First-principles data

[r2SCAN] Ge dangling bond back-bonded to two Ge and one O near the HfO2/Ge(001) interface, 0.4 Å into the Ge from interface 2, the lower (001) face of Ge against HfO2, total charge 0, reaction: Ge• + H2O → Ge-OH + H (remark: one path at one site in one model; the start was held apart, and is no minimum; the released atom ends up bonded, not free; may include a change elsewhere in the stack; more than one step, with one saddle converged; the path dips below its start; only H's modes are counted; not checked against measurements): ΔE_ZPE‡ (forward, H) = -0.191 eV, zero-point energy of the transition state minus that of the reactant state, with deuterium = -0.135 eV, ΔE_ZPE,rev (H) = -0.079 eV, zero-point energy correction to the reverse barrier for deuterium = -0.056 eV, zero-point energy correction to the reaction energy, with hydrogen = -0.112 eV, ZPE(final state) − ZPE(initial state), D isotope = -0.079 eV
[HSE06] bixbyite indium(III) oxide, zirconium–oxygen defect pair (Zr(In)–O(i)), charge 0, spin 1/2, on the In site with 6 O at a mean 2.19 Å, about C1 symmetry, nucleus: Zr with 7 O at 2.01 to 2.23 Å, part of the defect, 2.01 Å from the atom with the most spin (remark: this charge is never the stable one): quadrupolar coupling constant of ⁹¹Zr = 41.7 MHz, quadrupolar asymmetry parameter η_Q = 0.63, net spin within the atom's Voronoi cell = -0.022 electrons, s-orbital spin population in the atom's PAW sphere = -0.003 electrons, p-projected spin magnetization within the atom's PAW sphere = -0.001 electrons, d-projected spin magnetization within the atom's PAW sphere = -0.017 electrons
[HISS] SiO2/Si0.75Ge0.25(110) interface with the Si0.75Ge0.25 strained to Si, Si dangling bond (backed by three Si, a centre of the Pb family) with added NH2 near the interface, distance from interface 2 into the Si0.75Ge0.25: 0.8 Å (remark: one site in one model; shallow levels aren't counted; a lower structure may be missing; its depth differs with its charge): q (E_VBM ≤ E_F ≤ E_CBM, Si0.75Ge0.25) = 0.00 e
[r2SCAN] a-In–Ga–Zn–O with cation ratio In:Ga:Zn = 1:1:2, O atom (bonded to 2 Ga and 1 Zn; 3.49 Å from the defect) at interstitial H (charge +1; as a hydroxyl; nearest metals Ga at 2.5 Å, Zn at 2.6 Å, Ga at 2.7 Å, In at 2.7 Å and In at 2.8 Å) (remark: not checked against measurements; a learned potential made the glass; includes a lasting rearrangement of the glass; without the cell's charged background, about 0.2 eV higher per unit of positive charge; with the core hole its sign may differ): O 1s binding energy shift in the initial-state approximation, relative to the O mean in the pristine film = 0.38 eV, initial-state contribution to the O 1s binding energy shift, referenced to the same atom with no defect present = 0.35 eV
[r2SCAN ΔSCF on r2SCAN+rVV10 geometries] pristine Ta(110), C atom (bonded to 3 H and C) of intact adsorbed acetic acid, adsorbate coverage of 0.81 per nm² (remark: not checked against measurements; at best metastable, as a reacted form is lower): C 1s binding energy shift with respect to C bound to 3 H and another C in gaseous AcOH (adsorbate-free surface's work function added) = -1.23 eV, C 1s XPS shift, initial-state part (ref. C bonded to 3 H and 1 C in AcOH gas, Φ of adsorbate-free surface added) = 1.16 eV, final-state contribution ΔE_final to the C 1s BE shift from C bonded to 3 H and C in gaseous AcOH (vacuum-referenced by adding the adsorbate-free surface's work function) = -2.39 eV
[rev-vdW-DF2] Al(CH3)2Cl on the Al/Ni-terminated (110) surface of NiAl at an initial PF3 coverage of 3.2 nm⁻², cell cross-section 0.94 nm^2 (remark: it may split as it lands): net atoms-in-molecules (AIM) charge of the adsorbate = -0.09 e, ΔWF on adsorption = 0.03 eV, highest harmonic vibrational frequency of the adsorbate = 3075 1/cm
[HSE06] vacant O site near the interface of the Hf0.5Zr0.5O2/SiO2 stack on the (001) face of Si, 0.2 Å into the Si from interface 4, the lower (001) face of Si against SiO2, at a site bonded to 2 Si (remark: one site in one model; one charge is only metastable; this method missed its lab check): 0/-2 trap level above the silicon valence band edge = 1.97 eV, E_C − E_t (0/-2, Si) = -0.84 eV, ε(0/-2) − E_VBM, a-Hf0.5Zr0.5O2 = 5.25 eV, conduction band minimum of amorphous Hf0.5Zr0.5O2 minus the (0/-2) charge transition level = 0.05 eV, ε(0/-2) − E_VBM, a-SiO2 = 5.74 eV, conduction band minimum of amorphous SiO2 minus the (0/-2) charge transition level = 1.73 eV
[optB88-vdW//rev-vdW-DF2] H* on Ru(0001) precovered with 1.9 hfac/nm², 1.59 nm² cell, hfac: hexafluoroacetylacetonate (remark: the same calculation in rev-vdW-DF2 missed its lab check on clean surfaces): H2(g)-referenced formation energy = -0.60 eV
[HSE06] diamond cubic silicon (space group No. 227), sulfur–tellurium defect pair (S(Si)–Te(Si)), lowest formation energy configuration for each q: P_min (q = +2, E_F at VBM), lowest principal value of the elastic dipole tensor P_ij (P > 0 for expansion) = 3.3 eV, P_2 (principal elastic dipole components ordered P_1 ≤ P_2 ≤ P_3, positive = expansive), q = +2, E_F = E_VBM = 3.3 eV, largest principal value of the elastic dipole tensor in charge state +2 with the Fermi level at the VBM (positive for lattice expansion) = 17.7 eV
[HSE06] α-aluminum oxide (space group No. 167), molybdenum incorporated on the aluminum sublattice, charge +1, spin 1, about C1 symmetry, nucleus: Al with 6 O at 1.85 to 1.98 Å, 3.55 Å from the atom with the most spin, mean of 2 alike: aluminum-27 nuclear quadrupole coupling eQV_zz/h = 1.53 MHz, quadrupolar asymmetry parameter η_Q = 0.59, net spin within the atom's Voronoi cell = 0.003 electrons, s-orbital spin population in the atom's PAW sphere = 0.001 electrons, p-projected spin magnetization within the atom's PAW sphere = 0.002 electrons, d-projected spin magnetization within the atom's PAW sphere = 0.001 electrons
[PBEsol ΔSCF on r2SCAN+rVV10 geometries] hydroxylated m-HfO2(-111) slab with 2.3 singly coordinated and 2.3 bridge-bonded OH groups per nm² of surface, Cl atom (bonded to Ta, and to Hf of the surface; Cl-Ta 2.53 Å, Cl-surface Hf 2.89 Å) of intact adsorbed TaCl5, adsorbate coverage of 0.76 per nm² (remark: not checked against measurements; a bond of the surface opens): Cl 2p3/2 core-level shift vs. the mean of the 5 Cl atoms bonded to Ta in gas-phase TaCl5 = -2.19 eV
[transition-state theory on rev-vdW-DF2//r2SCAN+rVV10] bare Nb(110) surface, reaction H2O → OH* + H* (dissociative adsorption), periodic surface cell, 1.23 nm² (remark: r2SCAN+rVV10 missed its lab check on barriers): log10(k/s⁻¹) from the adsorbed state at 100 °C = 12.0, log10(k/s⁻¹) from the adsorbed state at 200 °C = 12.1, log10(k/s⁻¹) from the adsorbed state at 300 °C = 12.1, log10(k/s⁻¹) from the adsorbed state at 400 °C = 12.2